Computed values

## amorphous GaZnO_x (Ga/Zn = 1/2), O atom (bonded to 2 Ga and 1 Zn; 3.61 Å from the defect) at an O vacancy (charge 0; the missing O was bonded to 1 Ga and 3 Zn; nearest metals Ga at 1.4 Å, Zn at 2.0 Å, Zn at 2.4 Å, Zn at 2.5 Å and Ga at 3.4 Å)
r2SCAN results
remark: not checked against measurements; a learned potential made the glass; includes a lasting rearrangement of the glass; with the core hole its sign may differ
ΔEB(O 1s, initial state) with respect to the pristine-film O average: 0.10 eV
initial-state oxygen 1s core-electron binding energy minus that of the same atom without the defect: -0.42 eV

## fluorinated α-Al₂O₃ (0001) surface with an F coverage of 15.3 nm⁻², ligand transfer F* + SiH2Cl2 → Cl* + SiH2FCl, which hands Cl to a top Al atom (originally bonded to 3 O and 3 F), simulation cell with a 1.37 nm² cross-section parallel to the surface
HSE06-D3(BJ)//r²SCAN+rVV10 results
remark: not checked against measurements; a surface atom is also pulled from its site
ΔE_rxn (separated reactants → adsorbed products, before desorption): 1.75 eV

## the reaction Ni(iPr-dad)2* → Ni(CH3CH(CH3)NCHCHNC(CH3)CH3)(iPr-dad)* + H* on Ni/Si-terminated NiSi(111) precovered with 3.9 Cl per nm², 1.54 nm² cell, iPr-dad: 1,4-diisopropyl-1,4-diazabutadiene
r²SCAN+rVV10//rev-vdW-DF2 results
remark: the same calculation in rev-vdW-DF2 missed its lab check on clean surfaces' barriers; includes a transfer of charge that depends on the cell, and is probably overstated; the layer rearranges into a higher form than its reference, and a lower one may exist; the search may have missed a lower arrangement of the layer
activation barrier relative to the adsorbed reactant: 0.28 eV

## Ti-doped Si (Fd-3m, 3.12 at.% substitutional Ti, 1.5×10²¹ cm⁻³), neutral dopants in a periodic supercell, undoped r2SCAN lattice parameters, without SOC
r2SCAN results
remark: the same calculation in HSE06 missed its lab check; other states lie between the host-like edges
computed doping-induced band gap change between the host-like band edges: 0.005 eV

## Mo(110) covered by half a monolayer of O in 3-fold hollow sites with (2×1) periodicity, band of the umbrella of CH3 bonded to N (mixed with the antisymmetric deformation of CH3 bonded to N; 2 modes per cell) at the reacting site after the step SiMe3(NMe2) → SiMe3* + NMe2*, cell covering 1.1 square nanometres
rev-vdW-DF2 results
remark: not checked against measurements; the product may have lower forms
IR intensity per cell from the dynamic dipole normal to the surface: 0.3 km/mol

## As dangling bond (backed by two Ga and one As) with added NH2 near the interface of Al2O3 on As-terminated GaAs(001), interface 2: GaAs(001)/Al₂O₃, lower GaAs face, As termination, 1.2 Å into GaAs
HSE06 results
remark: one site in one model; the site was built around H, so may be tight; a lower structure may be missing; the passivant also bonds to other atoms; not checked against measurements
E_bind (>0 = bound) relative to free NH₂•, charge -1 before and after: 1.12 eV
energy released on binding a free NH₂ radical, EF at the VBM of GaAs: 2.41 eV
ΔEb (positive if bound) vs. free •NH₂, EF = (E_VBM + E_CBM)/2 of GaAs: 1.79 eV
Eb (positive = bound) vs. free NH₂ radical, EF = E_CBM of GaAs: 1.16 eV

## gaseous Al(NCO)2, name: bis(isocyanato)aluminium
binary-encounter-Bethe (BEB) theory on G0W0 levels//ωB97X-D3(BJ) results
remark: this method missed its lab check
maximum total electron-impact ionization cross section: 11.9 Å²

## α-quartz SiO₂(101̄0) with 7.6 vicinal silanols per 100 Å², etch step (*O)2SiF2 + HF(g) → (*O)SiF3 + *OH (HF breaking the Si-O back bond, with a neighbouring group of the surface as the proton's relay; once the site has reacted with 1 HF), computational cell spanning 1.31 nm² in the surface plane
transition-state theory on HSE06-D3(BJ)//r²SCAN+rVV10 with a CCSD(T) cluster correction results
remark: r2SCAN+rVV10 missed its lab check on barriers
log base 10 of the number of barrier crossings per second per open site from the gas at 250 °C and 1 Torr: -6.0
log base 10 of the number of barrier crossings per second per open site from the gas at 600 °C and 1 Torr: -2.9
log₁₀ of the surface reaction rate constant k (s⁻¹) from the adsorbed state at 25 °C: -12.7
log₁₀ of the surface reaction rate constant k (s⁻¹) from the adsorbed state at 250 °C: -2.2
log₁₀ of the surface reaction rate constant k (s⁻¹) from the adsorbed state at 600 °C: 3.3

## MoC (molybdenum monocarbide) (No. 187), iron diffusion by exchange with a vacancy, substituting for C, as a complex with a vacant C site
r2SCAN results
Bader charge on Fe in the most stable configuration: -0.56 e
Fe magnetic moment in the lowest-energy configuration: 0 Bohr magnetons
defect relaxation volume in the ground state: 7.8 Å3
closest Fe-C contact in the lowest-energy structure: 2.05 Å
closest Fe-Mo contact in the lowest-energy structure: 2.17 Å

## Ti-doped 4H-SiC (P6₃mc, 1.56% of Si sites substituted, 7.6×10²⁰ cm⁻³), periodic array of neutral dopants, site beside 4 C (quasi-cubic), at the undoped r2SCAN lattice, a competing form, moved to the site beside 4 C (hexagonal), site symmetry 3m
r2SCAN results
remark: not checked against measurements
E_rel vs. the preferred configuration of 3m site symmetry: 0.11 eV
⟨dNN⟩ around Ti: 2.000 Å
shortest distance from Ti to an atom in its first coordination shell: 1.998 Å
longest bond length around Ti: 2.000 Å
displacement of the Ti atom from its ideal lattice site: 0.00 Å

## hydroxylated monoclinic HfO2(-111), with 2.3 terminal OH and 2.3 bridging OH per nm², N atom (bonded to H, and to O and 2 Hf of the surface) of intact adsorbed NH, coverage 0.76 per nm²
PBEsol ΔSCF on r²SCAN+rVV10 geometries results
remark: its lab check passed, but had no case like this
binding energy Eb of the nitrogen 1s level with respect to the vacuum level of the surface without adsorbates (calibrated to one measured line): 404.53 eV

## N at the fcc Cu Σ7 (111) twist GB, boundary loaded with 0.86 solute atoms per nm²
PBEsol results
remark: the same calculation in r2SCAN missed its lab check
segregation energy at the most stable site, relative to the most stable site in bulk Cu (negative = bound): -0.67 eV